Calculated properties

Q: What does r²SCAN+rVV10 give for a neutral C atom on Si's site in clean 2×1 Si(001) with all top-layer sites occupied by phosphorus (in-plane supercell area 2.36 nm²)?
A: The mean length of the C atom's bonds to the host (in the ninth atomic layer) is 2.01 Å.

Q: What does r²SCAN+rVV10 give for a neutral C atom on Si's site in clean 2×1 Si(001) with all top-layer sites occupied by antimony (in-plane supercell area 2.36 nm²) (remark: includes a rearrangement of the surface)?
A: The ⟨d(C–host)⟩ for C in atomic layer 2 is 2.10 angstrom.

Q: What does r²SCAN+rVV10 give for a neutral C atom on P's site in clean InP(001)-2×4 with mixed dimers (2.77 nm² cell) (remark: a carrier lies partly on the slab's underside; includes a rearrangement of the surface)?
A: The mean C–host bond length ⟨d⟩ at a site in the outermost atomic layer is 2.20 angstrom.

Q: What does r²SCAN+rVV10 give for a neutral C atom on Si's site in H-terminated Si(001)-(2×1) under −1.5% biaxial strain (in-plane supercell area 2.29 nm²)?
A: The mean C–host bond length ⟨d⟩ at a site in the outermost atomic layer is 1.95 angstrom, the ⟨d(C–host)⟩ for C in atomic layer 2 is 1.96 angstrom, the mean length of the C atom's bonds to the host (in the third atomic layer (between the dimer rows)) is 2.00 Å, the mean length of the C atom's bonds to the host (in the third atomic layer (under a dimer row)) is 1.96 Å, the mean length of the C atom's bonds to the host (in the fourth atomic layer (between the dimer rows)) is 2.01 Å and the mean length of the C atom's bonds to the host (in the fourth atomic layer (under a dimer row)) is 1.98 Å.

Q: What does r²SCAN+rVV10 give for a neutral C atom on Si's site in clean Si(001)-2×1 with its outermost two layers replaced by Ge (in-plane supercell area 2.36 nm²)?
A: The mean length of the C atom's bonds to the host (in the third atomic layer (between the dimer rows)) is 2.04 Å, the mean length of the C atom's bonds to the host (in the third atomic layer (under a dimer row)) is 1.99 Å, the mean length of the C atom's bonds to the host (in the fourth atomic layer (between the dimer rows)) is 2.01 Å, the mean length of the C atom's bonds to the host (in the fourth atomic layer (under a dimer row)) is 1.98 Å, the average bond length between a C atom in the sixth atomic layer and its host neighbors is 2.01 angstrom and the mean length of the C atom's bonds to the host (in the ninth atomic layer) is 2.01 Å.